## rock salt strontium monosulfide (Fm3̄m, No. 225), uniaxial strain ε = -0.8% along [111]
PET-OMAD-S (machine-learned potential) results
energy relative to the unstrained cell: 0.358 meV/atom
uniaxial stress, positive in tension: -0.515 GPa

## Pd₅PtAg₂ (P2/m, No. 10)
DFT-PBEsol results
volume: 15.0 Å³ per atom

## LiSrBi (P63/mmc)
DFT (LDA) results
hole mass (harmonic mean over directions): 0.101 m_e

## Al3As2Sb (P3m1)
DFT-PBEsol results
elastic constant C13: 34.53 GPa
elastic constant C33: 127.0 GPa
elastic constant C44: 30.39 GPa
Poisson's ratio (Hill average): 0.271
Vickers hardness (empirical estimate): 5.254 GPa
longitudinal speed of sound in a polycrystal: 5.320 km/s

## Cu₂CdSiS₂Te₂ (C2, No. 5), uniaxial strain ε = -2% along [001]
BEEF-vdW results
volume: 24.3 Å³ per atom

## Mg₂AuCu (P4/mmm, No. 123)
DFT-HSE06 results
density of states within about 0.2 eV of the Fermi level: 0.245 states/eV per atom
mean Fermi velocity: 12.58 10⁵ m/s

## Li3Tl2Br5 (C2/m)
DFT-PBEsol results
volume: 26.6 Å³ per atom

## Mg₃WAs₃ (Cmcm, No. 63)
DFT-r2SCAN results
volume: 20.0 Å³ per atom

## PbYAgS2Se (Cmcm), on the lattice of BaYAgS2Se
r2SCAN+rVV10+SOC results
computed band gap: 1.20 eV

## CaSF (C2/m, No. 12), in the unit cell of BaSF
DFT-r2SCAN results
lowest optical phonon at the zone centre (negative if imaginary): -73.88 cm⁻¹

## CuGe2As3 (Cc), on the lattice of CuSn2As3
PET-MAD-S 1.6 (machine-learned potential) results
lowest optical phonon at the zone centre (negative if imaginary): 66.33 cm⁻¹

## TaNbCo6 (Fm-3m)
r2SCAN+rVV10 results
density of states within about 0.2 eV of the Fermi level: 0.699 states/eV per atom

## Ag₂CdSnSe₂S₂ (Pm, No. 6)
HISS results
mean electron mass: 0.16 electron masses

## cristobalite-type PNO (I2₁2₁2₁, No. 24)
DFT-HSE06 results
computed band gap: 6.74 eV

## CdHgZn₂S₄ (Amm2, No. 38)
DFT-PBEsol results
remark: doubtful
static permittivity: 12.0

## Na₂CsNbO₄ (I4̄2m, No. 121), (001) in-plane biaxial strain of -2%
DFT-r2SCAN results
lattice constant a: 5.887 Å
lattice constant c: 8.116 Å
density: 3.964 g/cm³
mean distance to the nearest neighbour: 2.109 Å
shortest distance from O to its first shell of neighbours: 1.854 Å
longest distance from O to its first shell of neighbours: 1.854 Å

## Mg₂NbPd₃ (P4/mmm, No. 123), (100) in-plane biaxial strain of -1%
DFT-PBEsol results
volume: 15.3 Å³ per atom

## V₃Rh₂Pt (P4/mmm, No. 123)
r2SCAN+SOC results
energy of formation: -0.47 eV per atom

## Ta₄AlSi (I422, No. 97)
DFT-PBEsol results
remark: without LO-TO splitting
top optical phonon: 467 cm⁻¹

## Na₅InO₄ (C2/m, No. 12)
MACE-MPA-0 (machine-learned potential) results
volume: 16.2 Å³ per atom

## CsRbK₂O₄ (C2, No. 5)
DFT-PBEsol results
mean electronic relative permittivity: 2.912
long-wavelength refractive index (mean over directions): 1.706

## TiInSeS (R3m, No. 160)
DFT-r2SCAN results
volume: 22.2 Å³ per atom

## TiNi₂Ge (P6₃/mmc, No. 194), in the unit cell of ZrNi₂Ge
LAK results
density of states within about 0.2 eV of the Fermi level: 0.822 states/eV per atom

## Ti3IrRhIn3 (P-6)
DFT-HSE06 results
remark: doubtful: the average over energy may be far from the value at the Fermi level itself, and can even change the other way
density of states within about 0.2 eV of the Fermi level: 0.205 states/eV per atom